{"compound": "Co3PtNi3", "space_group": "P63/m", "system": "(10-10) surface, 11.5 Å film", "method": "r2SCAN+rVV10", "electron work function [eV]": 4.6}
{"compound": "Sc5Pd2As", "space_group": "Fmmm", "system": "neutral Sc vacancy (11-fold site), 32-atom simulation cell", "method": "r²SCAN", "density of states N(E) averaged over approximately EF ± 0.4 eV [states/eV per atom]": 0.860}